First-principles data

a collision-limit estimate on r2SCAN-D4//PBE0-D3(BJ) run on gas-phase reaction ScI2 → ScI + I (remark: not checked against measurements; a ground state's spin is unsure) finished: log10 of the upper limit to the high-pressure-limit rate constant (s⁻¹) at 200 °C = -24.8, log10 of the upper limit to the high-pressure-limit rate constant (s⁻¹) at 300 °C = -17.8, log10 of the upper limit to the high-pressure-limit rate constant (s⁻¹) at 400 °C = -13.0
a collision-limit estimate on ωB97M-V//PBE0-D3(BJ) run on gas-phase reaction Mo(OiPr)6 → Mo(OiPr)5 + OiPr (remark: not checked against measurements) finished: log10 of the upper limit to the high-pressure-limit rate constant (s⁻¹) at 200 °C = -1.3, log10 of the upper limit to the high-pressure-limit rate constant (s⁻¹) at 300 °C = 2.7, log10 of the upper limit to the high-pressure-limit rate constant (s⁻¹) at 400 °C = 5.4
a collision-limit estimate on ωB97M-V//PBE0-D3(BJ) run on gas-phase reaction PMe2(iBu) → PMe2 + iBu (remark: not checked against measurements) finished: log10 of the upper limit to the high-pressure-limit rate constant (s⁻¹) at 200 °C = -13.5, log10 of the upper limit to the high-pressure-limit rate constant (s⁻¹) at 300 °C = -7.6, log10 of the upper limit to the high-pressure-limit rate constant (s⁻¹) at 400 °C = -3.5
a collision-limit estimate on ωB97M-V//PBE0-D3(BJ) run on gas-phase reaction AlF3(OMe2) → AlF3 + Me2O (remark: not checked against measurements) finished: log10 of the upper limit to the high-pressure-limit rate constant (s⁻¹) at 200 °C = 1.2, log10 of the upper limit to the high-pressure-limit rate constant (s⁻¹) at 300 °C = 4.0, log10 of the upper limit to the high-pressure-limit rate constant (s⁻¹) at 400 °C = 6.0
a collision-limit estimate on r2SCAN-D4//PBE0-D3(BJ) run on gas-phase reaction YCl3(CO) → YCl3 + CO (remark: not checked against measurements) finished: log10 of the upper limit to the high-pressure-limit rate constant (s⁻¹) at 200 °C = 9.9, log10 of the upper limit to the high-pressure-limit rate constant (s⁻¹) at 300 °C = 11.1, log10 of the upper limit to the high-pressure-limit rate constant (s⁻¹) at 400 °C = 11.9
a collision-limit estimate on ωB97M(2)//PBE0-D3(BJ) run on gas-phase reaction InF3(CO) → InF3 + CO (remark: not checked against measurements) finished: log10 of the upper limit to the high-pressure-limit rate constant (s⁻¹) at 200 °C = 11.2, log10 of the upper limit to the high-pressure-limit rate constant (s⁻¹) at 300 °C = 12.1, log10 of the upper limit to the high-pressure-limit rate constant (s⁻¹) at 400 °C = 12.7
a collision-limit estimate on PBE0-D3(BJ) run on gas-phase reaction GaHBr2 → GaBr2 + H (remark: not checked against measurements) finished: log10 of the upper limit to the high-pressure-limit rate constant (s⁻¹) at 200 °C = -16.4, log10 of the upper limit to the high-pressure-limit rate constant (s⁻¹) at 300 °C = -10.6, log10 of the upper limit to the high-pressure-limit rate constant (s⁻¹) at 400 °C = -6.6
a collision-limit estimate on CCSD(T)//PBE0-D3(BJ) run on gas-phase reaction SiCl3(NSi2H6) → SiCl3 + NSi2H6, NSi2H6: disilylamido (remark: not checked against measurements) finished: log10 of the upper limit to the high-pressure-limit rate constant (s⁻¹) at 200 °C = -33.8, log10 of the upper limit to the high-pressure-limit rate constant (s⁻¹) at 300 °C = -24.4, log10 of the upper limit to the high-pressure-limit rate constant (s⁻¹) at 400 °C = -17.8
a collision-limit estimate on ωB97M(2)//PBE0-D3(BJ) run on gas-phase reaction HfCl3(dmp) → HfCl3 + dmp, dmp: 3-dimethylaminopropyl (remark: not checked against measurements) finished: log10 of the upper limit to the high-pressure-limit rate constant (s⁻¹) at 200 °C = -24.1, log10 of the upper limit to the high-pressure-limit rate constant (s⁻¹) at 300 °C = -16.3, log10 of the upper limit to the high-pressure-limit rate constant (s⁻¹) at 400 °C = -10.8
a collision-limit estimate on PBE0-D3(BJ) run on gas-phase reaction SnMe3(OMe) → SnMe3 + OMe (remark: not checked against measurements) finished: log10 of the upper limit to the high-pressure-limit rate constant (s⁻¹) at 200 °C = -17.2, log10 of the upper limit to the high-pressure-limit rate constant (s⁻¹) at 300 °C = -10.9, log10 of the upper limit to the high-pressure-limit rate constant (s⁻¹) at 400 °C = -6.6
a collision-limit estimate on r2SCAN-D4//PBE0-D3(BJ) run on gas-phase reaction Ti(NMe2)3(NEt2) → Ti(NMe2)2(NEt2) + NMe2 (remark: not checked against measurements) finished: log10 of the upper limit to the high-pressure-limit rate constant (s⁻¹) at 200 °C = -15.9, log10 of the upper limit to the high-pressure-limit rate constant (s⁻¹) at 300 °C = -9.7, log10 of the upper limit to the high-pressure-limit rate constant (s⁻¹) at 400 °C = -5.4
a collision-limit estimate on PBE0-D3(BJ) run on gas-phase reaction RhCp(CO)(SMe2) → RhCp(CO) + Me2S (remark: not checked against measurements; a ground state's spin is unsure) finished: log10 of the upper limit to the high-pressure-limit rate constant (s⁻¹) at 200 °C = -0.2, log10 of the upper limit to the high-pressure-limit rate constant (s⁻¹) at 300 °C = 3.2, log10 of the upper limit to the high-pressure-limit rate constant (s⁻¹) at 400 °C = 5.6
a collision-limit estimate on ωB97M(2)//PBE0-D3(BJ) run on the gas-phase reaction VFCl3 → VCl3 + F (remark: not checked against measurements) finished: log10 of the upper limit to the high-pressure-limit rate constant (s⁻¹) at 200 °C = -33.0, log10 of the upper limit to the high-pressure-limit rate constant (s⁻¹) at 300 °C = -24.3, log10 of the upper limit to the high-pressure-limit rate constant (s⁻¹) at 400 °C = -18.2
a collision-limit estimate on CCSD(T)//PBE0-D3(BJ) run on the gas-phase reaction CuCp(PEt3) → CuCp + PEt3 (remark: not checked against measurements) finished: log10 of the upper limit to the high-pressure-limit rate constant (s⁻¹) at 200 °C = -9.1, log10 of the upper limit to the high-pressure-limit rate constant (s⁻¹) at 300 °C = -4.3, log10 of the upper limit to the high-pressure-limit rate constant (s⁻¹) at 400 °C = -1.0
a collision-limit estimate on PBE0-D3(BJ) run on gas-phase reaction PH2(OEt) → PH2 + OEt (remark: not checked against measurements) finished: log10 of the upper limit to the high-pressure-limit rate constant (s⁻¹) at 200 °C = -15.1, log10 of the upper limit to the high-pressure-limit rate constant (s⁻¹) at 300 °C = -9.1, log10 of the upper limit to the high-pressure-limit rate constant (s⁻¹) at 400 °C = -4.9
a collision-limit estimate on r2SCAN-D4//PBE0-D3(BJ) run on gas-phase reaction HfCp2(NMe2)2 → HfCp2(NMe2) + NMe2 (remark: not checked against measurements) finished: log10 of the upper limit to the high-pressure-limit rate constant (s⁻¹) at 200 °C = -11.3, log10 of the upper limit to the high-pressure-limit rate constant (s⁻¹) at 300 °C = -5.8, log10 of the upper limit to the high-pressure-limit rate constant (s⁻¹) at 400 °C = -2.0
a collision-limit estimate on ωB97M-V//PBE0-D3(BJ) run on gas-phase reaction InCl2(NMe2) → InCl(NMe2) + Cl (remark: not checked against measurements) finished: log10 of the upper limit to the high-pressure-limit rate constant (s⁻¹) at 200 °C = -22.3, log10 of the upper limit to the high-pressure-limit rate constant (s⁻¹) at 300 °C = -15.2, log10 of the upper limit to the high-pressure-limit rate constant (s⁻¹) at 400 °C = -10.2
a collision-limit estimate on ωB97M(2)//PBE0-D3(BJ) run on gas-phase reaction In(dmap)3 → In(dmap)2 + dmap, dmap: 1-dimethylamino-2-propoxo (remark: not checked against measurements) finished: log10 of the upper limit to the high-pressure-limit rate constant (s⁻¹) at 200 °C = -17.7, log10 of the upper limit to the high-pressure-limit rate constant (s⁻¹) at 300 °C = -10.8, log10 of the upper limit to the high-pressure-limit rate constant (s⁻¹) at 400 °C = -5.9
a collision-limit estimate on r2SCAN-D4//PBE0-D3(BJ) run on gas-phase reaction Ga(tfac)3 → Ga(tfac)2 + tfac, tfac: trifluoroacetylacetonato (remark: not checked against measurements) finished: log10 of the upper limit to the high-pressure-limit rate constant (s⁻¹) at 200 °C = -20.2, log10 of the upper limit to the high-pressure-limit rate constant (s⁻¹) at 300 °C = -12.9, log10 of the upper limit to the high-pressure-limit rate constant (s⁻¹) at 400 °C = -7.8
a collision-limit estimate on CCSD(T)//PBE0-D3(BJ) run on the gas-phase reaction PFCl2 → PCl2 + F (remark: not checked against measurements) finished: log10 of the upper limit to the high-pressure-limit rate constant (s⁻¹) at 200 °C = -36.0, log10 of the upper limit to the high-pressure-limit rate constant (s⁻¹) at 300 °C = -26.8, log10 of the upper limit to the high-pressure-limit rate constant (s⁻¹) at 400 °C = -20.3
a collision-limit estimate on ωB97M-V//PBE0-D3(BJ) run on the gas-phase reaction YCl2(NCO) → YCl2 + NCO (remark: not checked against measurements) finished: log10 of the upper limit to the high-pressure-limit rate constant (s⁻¹) at 200 °C = -38.9, log10 of the upper limit to the high-pressure-limit rate constant (s⁻¹) at 300 °C = -28.9, log10 of the upper limit to the high-pressure-limit rate constant (s⁻¹) at 400 °C = -21.9
a collision-limit estimate on ωB97M-V//PBE0-D3(BJ) run on the gas-phase reaction In(NMe2)(OiPr)2 → In(NMe2)(OiPr) + OiPr (remark: not checked against measurements) finished: log10 of the upper limit to the high-pressure-limit rate constant (s⁻¹) at 200 °C = -13.6, log10 of the upper limit to the high-pressure-limit rate constant (s⁻¹) at 300 °C = -7.6, log10 of the upper limit to the high-pressure-limit rate constant (s⁻¹) at 400 °C = -3.4
a collision-limit estimate on PBE0-D3(BJ) run on the gas-phase reaction Co(OAc)3 → Co(OAc)2 + OAc (remark: not checked against measurements; the functionals disagree widely) finished: log10 of the upper limit to the high-pressure-limit rate constant (s⁻¹) at 200 °C = 1.2, log10 of the upper limit to the high-pressure-limit rate constant (s⁻¹) at 300 °C = 4.7, log10 of the upper limit to the high-pressure-limit rate constant (s⁻¹) at 400 °C = 7.2
a collision-limit estimate on ωB97M(2)//PBE0-D3(BJ) run on gas-phase reaction Ga(dmae) → Ga + dmae, dmae: 2-dimethylaminoethoxo (remark: not checked against measurements) finished: log10 of the upper limit to the high-pressure-limit rate constant (s⁻¹) at 200 °C = -31.3, log10 of the upper limit to the high-pressure-limit rate constant (s⁻¹) at 300 °C = -22.9, log10 of the upper limit to the high-pressure-limit rate constant (s⁻¹) at 400 °C = -16.9